At the LC-ωPBE-D3(BJ)/SMD//B3LYP-D4 level, the aqueous cleavage of the Si-N bond of SiCl(OH)2-NHSiH3 (a cluster model of nitride with leftover Cl) by H2F3⁻ (3 added explicit waters, c(etchant) = 1 mol/L, along the associative path) (remark: this method missed its lab check; ωB97M-V's Si-N barriers are far below those from measured etch rates) shows a Gibbs energy barrier at 25 °C (largest rise from the reactants or any minimum reached first) of 41.0 kJ/mol and a log10 of the Eyring rate per bond in s⁻¹ (25 °C, 1 mol/L of etchant) of 5.6.
At the r2SCAN on r2SCAN+rVV10 geometries level, a Cl atom (bonded to Mo, and to La of the surface; accepting 2 H bonds from O) of intact adsorbed MoO2Cl2 on hydroxylated hexagonal La2O3(0001), with 10.0 OH per nm² (coverage 0.83 per nm²) (remark: one of several forms of this termination; the surface is metastable, as it has a lower form; partly dissociated, with a bond stretched by over 18%; a bond of the surface opens; a little less sure, as it converged slowly) shows a Bader charge of Cl (with the core hole, counting its charge) of 0.01 e and an adsorbate's gain of Bader electrons with the core hole (which overstates the charge transfer) of 0.19.